Computed values

Crystal, Symmetry, Case, Functional, Remark, Axial ⁹¹Zr hyperfine coupling b (A∥ = a + 2b) [MHz]
monoclinic ZrO2, P21/c, "Al on Zr's site next to Al on Zr's site, charge -1, spin 1/2, about C1 symmetry, nucleus: Zr with 7 O at 2.03 to 2.33 Å, 2.22 Å from the atom with the most spin", DD-PBE0 on HSE06 geometries, this charge is never the stable one; the isotropic part lacks core polarization, -1.59
ordered Hf0.5Zr0.5O2, "Pc, #7", "complex of a La-on-Hf substitution and an O vacancy defect, polar orthorhombic phase, Hf and Zr in alternate (001) planes, charge -2, spin 1/2, on the O site with 2 Hf and 1 Zr at a mean 2.11 Å, about C1 symmetry, nucleus: Zr with 7 O at 2.04 to 2.33 Å, 6.19 Å from the atom with the most spin", r2SCAN on HSE06 geometries, "hardly checked against measurements for such a metal; the orbital term is left out, and may be large; the isotropic part lacks core polarization; in a test radical the isotropic part was over 25% off the all-electron value", -3.59